First-principles data

* ordered CuCd1.5Hg0.5GaSe4 [#5]: PET-OMat-S (machine-learned potential) formation energy -0.5 eV/atom
* Ba2SrAlO [P4/mmm]: HSE06 formation energy -1.1 eV/atom
* LaNi2Al5 [#71]: MACE-MPA-0 (machine-learned potential) formation energy -0.6 eV/atom
* MnFeCo3Ni3 [C2/m]: PBEsol formation energy 0.0 eV/atom
* hexagonal perovskite Ba5Nb4O15: PBEsol formation energy -3.0 eV/atom
* Hf5W [#65]: r2SCAN-L formation energy 0.1 eV/atom
* TaNbAsP [Cm]: PBEsol formation energy -0.9 eV/atom
* Cs2LiCdF6 [#225]: MS0 formation energy -2.3 eV/atom